DFT results

With PBEsol ΔSCF on r2SCAN+rVV10 geometries, we obtain for an O atom (in a molecule with no bond to the surface; bonded to H and P) of intact adsorbed BuPO3H2 on amorphous SiO2 bearing 4.1 OH groups per square nanometer (coverage 0.69 per nm²) (remark: its lab check passed, but had no case like this; one small patch, and a learned potential made the glass; the surface is metastable, as it has a lower form) an O 1s core-level binding energy (CLBE, from the surface's pre-adsorption vacuum level, aligned to one measured peak) of 539.44 eV and an O 1s binding energy shift relative to the substrate peak of 1.28 eV.

Calculations on an O atom (in C5H7O2; bonded to C, and to Hf of the surface; accepting an H bond from O) of reacted acetylacetone (enol) (split into C5H7O2 (on Hf) and H (on O)) on clean m-HfO2(001) (coverage 0.95 per nm²) with PBEsol ΔSCF on r2SCAN+rVV10 geometries (remark: its lab check passed, but had no case like this; the surface is metastable, as it has a lower form; other products may be lower) yield an O 1s core-level binding energy (CLBE, from the surface's pre-adsorption vacuum level, aligned to one measured peak) of 538.09 eV and an O 1s binding energy shift relative to the substrate peak of 1.91 eV.